Formula	Space group	Case	Functional	Remark	Result
CuMnCrO₄	Imma	(1 1 0) surface plane, outermost layer a half layer of Cu, subsurface MnCrO₂ and, on the other side, outermost layer a half layer of Cu, subsurface 2 O	r2SCAN	-	surface energy averaged over both terminations 1.19 J m⁻²; energy of the lowest unoccupied surface state below the CBM 0.39 eV; azimuthally averaged mean surface stress (tensile > 0) -0.5 N/m
Nd₂(C₂O₄)₃·6H₂O	P1̄	(0 1 1̄) surface plane, outermost layer a half layer of C₂H₄, subsurface O	r2SCAN+rVV10	-	surface formation energy 0.79 J m⁻²
MgHg3Te4	P-43m	Pm on Hg's site, in the growth that favours it most	r2SCAN+rVV10 with HSE06 band edges	-	defect formation enthalpy with the Fermi energy at midgap 1.08 eV
La4SiO8	Pnma	interstitial La	HSE06	-	(+4/+3) defect level above the top of the valence band 0.03 eV; (+4/+3) defect level below the bottom of the conduction band 5.67 eV; (+3/+2) defect level above the top of the valence band 4.01 eV; (+3/+2) defect level below the bottom of the conduction band 1.69 eV
InSiO₃	P3̄1m	F_O, Δμ at the growth limit of lowest defect ΔH_f	r2SCAN with HSE06 band edges	-	defect formation energy at the valence band maximum (q = +1) -1.97 eV; defect formation energy at the valence band maximum (q = 0) 1.27 eV; defect formation energy at the valence band maximum (q = -1) 5.26 eV
BiIn2GaS6	P21/m	Ga on In's site, site 2e at 0.24 0.25 0.78	r2SCAN+rVV10 with HSE06 band edges	-	(+1/0) defect level above the top of the valence band 0.10 eV; (+1/0) defect level below the bottom of the conduction band 2.62 eV; (0/-1) defect level above the top of the valence band 2.63 eV; (0/-1) defect level below the bottom of the conduction band 0.08 eV
Mg2HgZnS4	I-42m	Li on Hg's site	r2SCAN with HSE06 band edges	further charges may be stable	ZPL of the conduction-band-to-defect transition (initial charge state 0) 2.16 eV; d_FC (electron capture, initial charge state 0) 0.76 eV; average phonon energy for electron capture in charge state 0 28 meV; lower bound on the electron–phonon coupling strength (Huang–Rhys S) for electron capture at defect charge 0 27.6; classical nonradiative multiphonon (NMP) barrier for electron capture in charge state 0 0.65 eV; free-to-bound emission peak (radiative electron capture, initial q = 0) 1.40 eV
brannerite-type zinc metavanadate	C2/m	Hᵢ	r2SCAN with HSE06 band edges	-	ZPL energy for hole capture by the 0 charge state 2.43 eV; lattice reorganization energy λ (h⁺ capture, initial q = 0) 0.67 eV; free-to-bound emission peak (radiative hole capture, initial q = 0) 1.76 eV; spectral width of the emission at T = 300 K (h⁺ capture, initial q = 0) 0.58 eV